When the aqueous-phase ligand substitution [VO(H2O)5]²⁺ + C2H4NO2⁻ → [VO(C2H4NO2)(H2O)3]⁺ + 2 H2O (ligand, in any protonation state: glycinate) is calculated with PBE0-D3(BJ)/SMD//B3LYP-D4 with 12 explicit outer waters (remark: the same calculation in ωB97M-V/SMD missed its lab check; the method's mean absolute error on like measurements is 3.3 log units; a structure keeps a stray imaginary mode), the log10 of the binding constant at 25 °C is 10.4.
We ran ωB97M-V/SMD//B3LYP-D4 with 12 explicit outer waters on Sn(H3SiO4)(H2O)3+ + H3SiO4- = Sn(H3SiO4)2(H2O)2 + H2O (aqueous) (ligand, in any protonation state: silicate) (remark: this method missed its lab check; the method's mean absolute error on like measurements is 2.5 log units) and found that its log10 of the binding constant at 25 °C is 5.4 and its standard Gibbs energy of reaction at 25 °C is -30.6 kJ/mol.